First-principles data

Crystal; Space group; Case; Theory; Remark; Result
Al5W; P6322; Al on W's site; RPBE + defect scattering theory; "not checked against measurements; only the initial slope, as a whole at.% may add far less"; residual resistivity in the dilute limit (averaged over directions) 114 μΩ cm per at.%
T-phase (P42/nmc) ZrO₂ (110) film with 6 layers of metal ions and vacuum on both sides; -; Miller indices based on a 3.6 × 3.6 × 5.2 Å unit cell, each surface carrying 2 extra O in peroxide form per 26 Å² cell; r2SCAN+rVV10; not checked against measurements; "mean cation Bader charge in cation layer 1 (counted from the surface, mean of both faces) 2.66 e; mean cation Bader charge in cation layer 2 (counted from the surface, mean of both faces) 2.68 e; mean cation Bader charge in cation layer 3 (counted from the surface, mean of both faces) 2.69 e"
amorphous InGaZnO4 with 6.9 OH per nm²; -; N atom (bonded to 2 C and Si, and to Zn of the surface) of intact adsorbed SiMe2(NMe2)2, coverage 0.86 per nm²; PBEsol ΔSCF on r2SCAN+rVV10 geometries; "its lab check passed, but had no case like this; one small patch, and a learned potential made the glass; the surface is metastable, as it has a lower form; a bond of the surface opens"; core-level N 1s binding energy (from the vacuum level of the adsorbate-free surface, calibrated to one measured line) 404.12 eV
α-cristobalite SiO₂(101) surface with 4.9 single silanol groups per nm²; -; "surface O atom (bonded to Si, and to Zr of the adsorbate; 0.4 Å below the adsorbate-free surface's top heavy atom) beside the adsorbed product of the step Zr-O-H* + Hf(NMe2)4 → Zr-O-Hf(NMe2)3* + HNMe2 (earlier: ZrCl4 binds at O-H and loses Cl as HCl, then H2O replaces the grafted group's Cl with OH, releasing HCl (three times)), at a coverage of 0.61/nm²"; r2SCAN ΔSCF on r2SCAN+rVV10 geometries; "its lab check passed, but had no case like this; the product may have lower forms"; "core-level O 1s binding energy (from the vacuum level of the adsorbate-free surface, calibrated to one measured line) 536.88 eV; core-level O 1s binding-energy shift (relative to the substrate's own line) -1.10 eV; initial-state part of the O 1s shift (relative to the substrate's own line) -0.38 eV; final-state (screening) part of the O 1s shift (relative to the substrate's own line) -0.72 eV"
BHCl₂_ads on rhodium (211); -; -; rev-vdW-DF2; "this method missed its lab check; some starts fell apart, so it may be short-lived"; "adsorption energy (negative if bound) -2.07 eV; formation energy (against HCl(g), BH3(g) and H2(g)) -3.85 eV"
missing O atom near the interface of amorphous Al₂O₃ with amorphous InGa₃Zn₂O₈; -; 1.3 Å into the amorphous Al2O3 from interface 2, total charge +1, reaction: H in the O vacancy → the vacancy + H on a nearby anion; HISS + transition-state theory with a kT/h prefactor; "one path at one site in one model; not checked against measurements"; "log10 of the zero-point-corrected forward rate per second (at 125 °C) -12.2; log10 of the zero-point-corrected forward rate per second (at 400 °C) -1.7; log10 of the zero-point-corrected reverse rate per second (at 125 °C) 2.8; log10 of the zero-point-corrected reverse rate per second (at 400 °C) 7.1"
Ni-Al compound Ni₂Al₃; P3̄m1; Ni excess of 0.2 at.%; PBEsol + transition-state theory with r2SCAN vibrations; "the same calculation in r2SCAN missed its lab check on diffusion in compounds; leaves out a mechanism that could be faster; a lower path may exist"; "Arrhenius activation energy at 300 °C of the net-transport (not tracer) diffusivity of whole formula units (along c) 3.55 eV; log10 of the net-transport (not tracer) diffusivity of whole formula units in cm²/s at 100 °C (along c) -49.9; log10 of the net-transport (not tracer) diffusivity of whole formula units in cm²/s at 300 °C (along c) -32.8; log10 of the net-transport (not tracer) diffusivity of whole formula units in cm²/s at 400 °C (along c) -28.2"
sapphire (alumina); -; Fe_Al, N↑ − N↓ equivalent to 5 μB at q = 0 and 4 μB at q = -1; HISS; such values missed their lab check; "relaxation energy (charge 0, from the geometry of charge -1) 1.20 eV; Huang Rhys factor (charge 0, from the geometry of charge -1) 14; effective phonon energy (charge 0, along the 0/-1 configuration coordinate) 77 meV; relaxation energy (charge -1, from the geometry of charge 0) 1.20 eV; Huang Rhys factor (charge -1, from the geometry of charge 0) 14; effective phonon energy (charge -1, along the 0/-1 configuration coordinate) 75 meV"
interstitial Rh atom in fluorinated silicate glass (SiOF) containing 7% F; -; q = 0, average of the lowest-energy sites of the cells; DFT (r2SCAN); "not checked against measurements; the glass is a bond-switching model"; "solution energy (against bulk Rh) 4.20 eV; solution energy (against a free Rh atom) -1.21 eV"
initially clean monoclinic HfO₂(1̄11) with 10.7 O atoms per nm² replaced by S; -; surface area of 1.31 nm² per cell; HSE06//r2SCAN+rVV10; a rebuilt layer, which a real surface needn't reach; "highest occupied level of the slab's upper half (relative to vacuum) -7.15 eV; lowest unoccupied level of the slab's upper half (relative to vacuum) -4.23 eV"
bulk solid AlF₃; R-3c; etch reaction AlF3(s) + 2 Hdmae(g) → AlF(dmae)2(g) + 2 HF(g) (dmae = 2-dimethylaminoethoxide); HSE06-D3(BJ)//r2SCAN+rVV10; only r2SCAN+rVV10 has a lab check's verdict; overall reaction energy per atom removed 2.14 eV
Al₇BN₈; Cm; Mo_Al, alloy with ordered site occupancy, 4b crystallographic site with 4 adjacent nitrogen atoms, 1.90 Å away on average; DD-RSH-CAM; -; "distance from the Mo atom to its nearest neighbour, N (charge +3) 1.77 Å; displacement of the Mo atom from the lattice site (charge +3) 0.16 Å; distance from the Mo atom to its nearest neighbour, N (charge +2) 1.80 Å; displacement of the Mo atom from the lattice site (charge +2) 0.14 Å; distance from the Mo atom to its nearest neighbour, N (charge +1) 1.92 Å; displacement of the Mo atom from the lattice site (charge +1) 0.16 Å"
bare (0001) β-Si₃N₄; -; C atom (bonded to H, 2 C and Ru, and to Si of the surface) of intact adsorbed RuCp2, at a coverage of 0.67/nm²; HSE06 ΔSCF on r2SCAN+rVV10 geometries; "not checked against measurements; the surface is metastable, as it has a lower form; partly dissociated, with a bond stretched by over 18%"; core-level C 1s binding-energy shift (relative to C bonded to H, 2 C and Ru in gaseous RuCp2) 0.85 eV
magnesium- and silicon-codoped wurtzite AlN, with 16.7% and 16.7% of cation sites occupied, respectively; -; relaxed lattice parameters and positions (zero stress), one Al₃₂Mg₈Si₈N₄₈ SQS, no configurational averaging; DFT-PBEsol; not checked against measurements; "lattice constant a 3.126 Å; lattice constant c 4.994 Å"
gas-phase ion-pair formation e⁻ + MoCp2(NH2)2 → MoCp2(NH2)⁺ + NH2⁻ + e⁻; -; -; PBE0-D3(BJ)//ωB97X-D3(BJ); not checked against measurements; thermochemical threshold energy at 0 K 6.62 eV
rutile TiO2 with 2 Y for Ti and 1 O vacancy in 8 formula units; -; lowest arrangement found, (110) film at -2% biaxial strain, space group Cm, the ideal rutile cell's axes a ≤ b; DFT-PBEsol; "not checked against measurements; for one orientation of the dopants; its symmetry isn't settled; undoped rutile TiO2 comes out much too soft; includes local shifts around the defects"; "mean polar displacement of Ti along a 0.090 Å; mean polar displacement of Ti along b 0.087 Å; mean polar displacement of Ti along c 0.000 Å"
aqueous In(OH)₂(H₂O)-NHIn(OH)₂(H₂O) + HF₂⁻ reaction (In–N cleavage, InN cluster model); -; 3 additional explicit waters, etchant concentration 1 mol/L, via initial coordination of the entering group to the metal; ωB97M-V/C-PCM//B3LYP-D4; "this method missed its lab check; the metal has fewer neighbors than in many solids, so may react far more easily than its film; the metal may hold too few waters; ωB97M-V's barriers on metals are below measured ones; forms with a further bridge, which can be much lower, were left out"; "Gibbs energy barrier at 25 °C (largest rise from the reactants or any minimum reached first) 77.7 kJ/mol; log10 of the Eyring rate per bond in s⁻¹ (25 °C, 1 mol/L of etchant) -0.8"
zinc- and silicon-codoped wurtzite GaN, with 16.7% and 16.7% of cation sites occupied, respectively; -; (0001) film, 0% epitaxial strain, one Ga₃₂Zn₈Si₈N₄₈ SQS supercell, single-domain state; DFT (r2SCAN); the same calculation in r2SCAN+rVV10 missed its lab check; piezoelectric constant d33,f of a clamped film (along its normal) 1.72 pm/V
pair of neutral O and W atoms in vacuum; -; state: lowest found, energy reference: free atoms; scalar-relativistic Hartree-Fock; not checked against measurements; "interaction energy (0.2 Å apart) 9267.6 eV; interaction energy (0.25 Å apart) 5673.4 eV; interaction energy (0.3 Å apart) 3684.0 eV; interaction energy (0.35 Å apart) 2457.2 eV; interaction energy (0.4 Å apart) 1688.5 eV; interaction energy (0.45 Å apart) 1197.2 eV"
adsorbed SiHF on the Mo–Si-terminated t-MoSi₂(110) surface (t = tetragonal); -; -; rev-vdW-DF2; -; "shortest bond from adsorbate Si to surface Si 2.27 Å; shortest bond from adsorbate Si to surface Mo 2.59 Å; shortest bond from adsorbate H to surface Mo 1.84 Å; F-Si bond length within the adsorbate 1.61 Å; Si-H bond length within the adsorbate 1.78 Å"
pair of neutral B and Pb atoms in vacuum; -; lowest electronic state found, head-on collision, vs. center-of-mass energy; scalar-relativistic MP2; "not checked against measurements; lacks spin-orbit coupling, which matters here"; "distance of closest approach (at 1 eV) 1.657 Å; distance of closest approach (at 3 eV) 1.557 Å; distance of closest approach (at 10 eV) 1.372 Å; distance of closest approach (at 30 eV) 1.143 Å; distance of closest approach (at 100 eV) 0.874 Å"
silicon-I; -; Oᵢ-Se_Si, charge 0, Cs symmetry, local vibrational mode: the 2nd highest of 2, mostly of atoms other than the defect's O; DFT (r2SCAN); -; "share of the mode's kinetic energy (on a Si 1.63 Å from the defect's O) 0.46; share of the mode's kinetic energy (on a Si 1.61 Å from the defect's O) 0.43; share of the mode's kinetic energy (on the defect's O) 0.09"
V_O with 2 N substituting for 2 adjacent O, near the amorphous Al₂O₃/amorphous InGaZnO₄ interface; -; at a depth of 0.4 Å in amorphous Al₂O₃ from interface 2; HISS; "one site in one model; a metastable level in HSE06; the defect moves or rebonds away from this site; includes a wider rearrangement of the stack; the same calculation in HSE06 missed its lab check"; transition level above valence band of amorphous InGaZnO4 (+1/0) 3.41 eV
Si-N bond breaking in silicon nitride (modeled by the cluster Si(OH)₃-N(SiH₃)₂) by an aqueous HF/HOAc etchant; -; 3 additional explicit water molecules, 1 M preassociated etchant, associative pathway; ωB97M-V/SMD//B3LYP-D4; "this method missed its lab check; ωB97M-V's Si-N barriers are far below those from measured etch rates"; "gas-phase electronic part of the Gibbs energy barrier at 25 °C -20.9 kJ/mol; continuum solvation part of the Gibbs energy barrier at 25 °C 8.8 kJ/mol; zero-point part of the Gibbs energy barrier at 25 °C 12.0 kJ/mol; thermal enthalpy part of the Gibbs energy barrier at 25 °C -4.9 kJ/mol; entropic (-TΔS) part of the Gibbs energy barrier at 25 °C 68.4 kJ/mol"
gaseous RuEt(CO)⁺; -; rearranged, cation of: carbonyl(ethyl)ruthenium; ωB97M-V//ωB97X-D3(BJ); a ground state's spin is unsure; ground-state spin multiplicity 1
gas-phase dissociative electron attachment e⁻ + TiCl4(PMe3) → TiCl3(PMe3) + Cl⁻; -; -; r2SCAN-D4//ωB97X-D3(BJ); not checked against measurements; thermochemical threshold energy at 0 K 0.01 eV
the aqueous equilibrium [CuO(H2O)4]⁺ ⇌ [Cu(OH)3(H2O)] + H2O + H⁺; -; -; PBE0-D3(BJ)/SMD//B3LYP-D4 with 12 explicit outer waters; "the same calculation in ωB97M-V/SMD missed its lab check; the method's mean absolute error on like measurements is 2.2 log units"; pKa at 25 °C 3.1
the aqueous cleavage of the Si-Sn bond of SiH3-SnH3 (a cluster model of SiGeSn) by water; -; 3 further explicit waters, in pure water, direct path with no adduct; ωB97M-V/SMD//B3LYP-D4; "this method missed its lab check; the change with temperature is unreliable"; "Gibbs energy barrier at 80 °C (largest rise from the reactants or any minimum reached first) 83.4 kJ/mol; log10 of the Eyring rate per bond in s⁻¹ (80 °C, in pure water) 0.5; Gibbs energy barrier at 160 °C (largest rise from the reactants or any minimum reached first) 93.7 kJ/mol; log10 of the Eyring rate per bond in s⁻¹ (160 °C, in pure water) 1.7"
pair of neutral Al and Ta atoms in vacuum; -; state: lowest found, energy reference: free atoms; scalar-relativistic Hartree-Fock; not checked against measurements; "interaction energy (0.25 Å apart) 8972.1 eV; interaction energy (0.3 Å apart) 5685.8 eV; interaction energy (0.35 Å apart) 3791.1 eV; interaction energy (0.4 Å apart) 2636.4 eV; interaction energy (0.45 Å apart) 1884.9 eV; interaction energy (0.5 Å apart) 1366.4 eV"
HNO⁻(g) → NO(g) + H⁻(g); -; -; ωB97M-V//ωB97X-D3(BJ); not checked against measurements; dissociation energy at 0 K 1.61 eV
bare TiN(100) slab; -; HfI4 adsorbed, A = 1.16 nm² per cell; RPBE//r2SCAN+rVV10; not checked against measurements; molecular adsorption energy (negative if bound) -1.33 eV
Al(111) under 1.5% of biaxial tension; -; -; DFT-PBEsol; -; work function 4.03 eV